Calculated properties

At the r²SCAN level, an In atom (bonded to 5 O; 2.36 Å from the defect) at an O vacancy holding one H (charge +1; as H on metal; the missing O was bonded to 2 In and 1 Ga; nearest metals Ga at 1.8 Å, In at 2.3 Å, In at 2.4 Å, Ga at 3.3 Å and Zn at 3.4 Å) in low-density amorphous InGaZnO$_{4}$ (4.75 g/cm³) (remark: not checked against measurements; a learned potential made the glass; without the cell's charged background, about 0.2 eV higher per unit of positive charge; with the core hole its sign may differ) shows an initial-state In 1s core-level binding energy shift relative to the In average in the defect-free film of 0.89 eV and an initial-state In 1s core-level shift (CLS) from the same atom's binding energy in the pristine structure of 0.54 eV.